First-principles data

r2SCAN+U run on Mg4NiO5 [C2/m, no. 12] finished: elastic modulus c11 = 362 GPa, elastic modulus c12 = 75.1 GPa, elastic modulus c13 = 87.0 GPa, elastic modulus c22 = 357 GPa, elastic modulus c23 = 94.3 GPa, elastic modulus c33 = 343 GPa
r2SCAN+rVV10 run on Na4SeS [I41/amd] finished: EFG Vzz (S) = 0.23 ×10²¹ V/m², quadrupole asymmetry parameter for sulfur = 0.00, S quadrupolar coupling constant CQ (absolute value) = 0.391 MHz, highest-frequency S NQR line = 0.196 MHz